Computed values

GGA-PBE gives a freestanding sheet of WReSe₄ a nearest-neighbor distance averaged over all atoms of 2.527 Å, a vertical distance between the top and bottom atoms of 3.605 Å, a unit-cell edge length a of 3.247 Å, a cell parameter along the b axis of 5.792 Å and a W-site bond length averaged over the 6 nearest neighbours of 2.570 Å.
GGA-PBE predicts that Ca₃Hf₃Al₂C₂ (space group P4̄m2) (+1% [110] uniaxial strain, lateral dimensions fixed) has a nearest-neighbor distance averaged over all atoms of 2.501 Å, a d_min(C–first shell) of 2.178 Å and a maximum first-shell bond length around carbon of 2.560 Å.
GGA-PBEsol predicts that Al8P3As5 (space group Pm) (-3.6% uniaxial strain along [001], other dimensions held) has a nearest-neighbor distance averaged over all atoms of 2.372 Å, a d_min(Al–first shell) of 2.325 Å and a maximum first-shell bond length around aluminum of 2.433 Å.
GGA-PBEsol gives TaW₂MoN₄ (space group P3m1) (+2.4% (0001) biaxial strain, out-of-plane dimension fixed) a nearest-neighbor distance averaged over all atoms of 1.996 Å, a d_min(W–first shell) of 1.975 Å and a maximum first-shell bond length around tungsten of 2.110 Å.
GGA-PBEsol predicts that In3GaBi4 (space group Pmm2) (+2.4% biaxial strain in the (100) plane, other dimensions held) has a nearest-neighbor distance averaged over all atoms of 3.084 Å, a d_min(Bi–first shell) of 3.047 Å and a maximum first-shell bond length around bismuth of 4.021 Å.
GGA-PBEsol gives Cs3AgO (space group P63/mmc) (-3% biaxial strain in the (10-10) plane, other dimensions held) a nearest-neighbor distance averaged over all atoms of 2.979 Å, a d_min(Cs–first shell) of 2.757 Å and a maximum first-shell bond length around cesium of 2.771 Å.
GGA-PBE predicts that ZrVN₂ (space group P4/mmm) (in the ZrTiN₂ lattice) has a nearest-neighbor distance averaged over all atoms of 2.218 Å and a V-site bond length averaged over the 6 nearest neighbours of 2.225 Å.
GGA-PBE predicts that InB₃O₆ (space group C2) (in the BiB₃O₆ lattice) has a nearest-neighbor distance averaged over all atoms of 1.461 Å and an In-site bond length averaged over the 6 nearest neighbours of 2.353 Å.
GGA-PBE gives HfWC₂ (space group R3̄m) (+2% [11̄00] uniaxial strain, lateral dimensions fixed) a nearest-neighbor distance averaged over all atoms of 2.236 Å, a d_min(C–first shell) of 2.216 Å and a maximum first-shell bond length around carbon of 2.315 Å.
rev-vdW-DF2 gives GeBi₃SbS₇ (space group P3m1) (-3% (0001) biaxial strain, out-of-plane dimension fixed) a nearest-neighbor distance averaged over all atoms of 2.714 Å, a d_min(Sb–first shell) of 2.658 Å and a maximum first-shell bond length around antimony of 2.878 Å.
PBE+D3(BJ) predicts that InGaTe₂ (space group P6̄m2) (+1.6% (0001) biaxial strain, out-of-plane dimension fixed) has a nearest-neighbor distance averaged over all atoms of 2.704 Å, a d_min(Te–first shell) of 2.731 Å and a maximum first-shell bond length around tellurium of 2.842 Å.
r²SCAN predicts that tetragonal Zr₂Fe (under +2.25% shear between [001] and [110]) has a nearest-neighbor distance averaged over all atoms of 2.679 Å, a d_min(Fe–first shell) of 2.671 Å and a maximum first-shell bond length around iron of 2.875 Å.
rev-vdW-DF2 predicts that WMo₃S₈ (space group P6̄m2) (in the WMo₃Se₈ lattice) has a nearest-neighbor distance averaged over all atoms of 2.446 Å and a S-site bond length averaged over the 3 nearest neighbours of 2.446 Å.
r2SCAN+D3(BJ) gives HfZr₂TiSe₈ (space group P2/m) (+1% (100) biaxial strain, out-of-plane dimension fixed) a nearest-neighbor distance averaged over all atoms of 2.634 Å, a d_min(Zr–first shell) of 2.670 Å and a maximum first-shell bond length around zirconium of 2.706 Å.
r²SCAN predicts that Ga3P2As (space group P-3m1) (on the lattice of In3P2As) has a nearest-neighbor distance averaged over all atoms of 2.695 Å and a Ga-site bond length averaged over the 6 nearest neighbours of 2.788 Å.
GGA-PBEsol gives YPd₂B₂C (space group I4/mmm) (in the YNi₂B₂C lattice) a nearest-neighbor distance averaged over all atoms of 1.824 Å and a Pd-site bond length averaged over the 4 nearest neighbours of 2.098 Å.
GGA-PBEsol predicts that Zr₂InC (space group P6₃/mmc) (in the Ti₂InC lattice) has a nearest-neighbor distance averaged over all atoms of 2.356 Å and a Zr-site bond length averaged over the 3 nearest neighbours of 2.173 Å.
r²SCAN predicts that Lu₂Ti₂O₇ (space group Fd3̄m) (in the Lu₂Hf₂O₇ lattice) has a nearest-neighbor distance averaged over all atoms of 2.072 Å and a Ti-site bond length averaged over the 6 nearest neighbours of 2.007 Å.
r²SCAN predicts that Cu2Se (space group Cmcm) (on the lattice of Cu2S) has a nearest-neighbor distance averaged over all atoms of 2.280 Å and a Se-site bond length averaged over the 5 nearest neighbours of 2.291 Å.
GGA-PBE gives Na₂Ca₆BiSbO₁₂ (space group R3̄) (in the Na₂Sr₆BiSbO₁₂ lattice) a nearest-neighbor distance averaged over all atoms of 2.216 Å and a Ca-site bond length averaged over the 8 nearest neighbours of 2.735 Å.
GGA-PBEsol predicts that TaSbO₅ (space group Pm) (-4.5% (001) biaxial strain, out-of-plane dimension fixed) has a nearest-neighbor distance averaged over all atoms of 1.906 Å, a d_min(Ta–first shell) of 1.901 Å and a maximum first-shell bond length around tantalum of 2.181 Å.
r²SCAN gives YAlBN₃ (space group P3m1) (in the InAlBN₃ lattice) a nearest-neighbor distance averaged over all atoms of 1.755 Å and an Y-site bond length averaged over the 4 nearest neighbours of 2.121 Å.
PBE+D3(BJ) predicts that InSb₃S₆ (space group R3m) (under +2.25% shear between [112̄0] and [11̄00]) has a nearest-neighbor distance averaged over all atoms of 2.651 Å, a d_min(Sb–first shell) of 2.621 Å and a maximum first-shell bond length around antimony of 2.877 Å.
GGA-PBE predicts that a sheet of MgSn3O4 has a nearest-neighbor distance averaged over all atoms of 2.119 Å, a vertical distance between the top and bottom atoms of 2.399 Å, a unit-cell edge length a of 3.891 Å, a cell parameter along the b axis of 7.743 Å and a Mg-site bond length averaged over the 4 nearest neighbours of 2.003 Å.
GGA-PBE gives V₂H (space group C2/m) (+3% (001) biaxial strain, out-of-plane dimension fixed) a nearest-neighbor distance averaged over all atoms of 1.826 Å, a d_min(H–first shell) of 1.826 Å and a maximum first-shell bond length around hydrogen of 1.826 Å.
PBE+D3(BJ) gives SnOS (space group P4̄m2) (in the ZrOS lattice) a nearest-neighbor distance averaged over all atoms of 2.223 Å and a Sn-site bond length averaged over the 4 nearest neighbours of 2.223 Å.
GGA-PBEsol predicts that SnSeN2S (space group I-4m2) (+2% uniaxial strain along [110], other dimensions held) has a nearest-neighbor distance averaged over all atoms of 2.112 Å, a d_min(S–first shell) of 2.515 Å and a maximum first-shell bond length around sulfur of 2.565 Å.
GGA-PBE gives SrPbHfTiO6 (space group Pmmm) (on the lattice of BaSrHfTiO6) a nearest-neighbor distance averaged over all atoms of 2.176 Å and a Pb-site bond length averaged over the 12 nearest neighbours of 2.893 Å.
GGA-PBE gives HfWTi₂O₈ (space group P4̄m2) (+3% (110) biaxial strain, out-of-plane dimension fixed) a nearest-neighbor distance averaged over all atoms of 2.004 Å, a d_min(Hf–first shell) of 2.066 Å and a maximum first-shell bond length around hafnium of 2.152 Å.
r²SCAN predicts that B₃AlP₂Sb₂ (space group Amm2) (under +3.6% shear between [100] and [010]) has a nearest-neighbor distance averaged over all atoms of 2.131 Å, a d_min(Al–first shell) of 2.302 Å and a maximum first-shell bond length around aluminum of 2.515 Å.
rev-vdW-DF2 gives NbW₂MoSe₈ (space group Pmm2) (+2% [001] uniaxial strain, lateral dimensions fixed) a nearest-neighbor distance averaged over all atoms of 2.557 Å, a d_min(Se–first shell) of 2.551 Å and a maximum first-shell bond length around selenium of 2.613 Å.
GGA-PBEsol gives Hg₃PAs (space group P6̄m2) (in the Cd₃PAs lattice) a nearest-neighbor distance averaged over all atoms of 2.570 Å and a mean radius of the first coordination shell around the mercury site of 2.706 Å.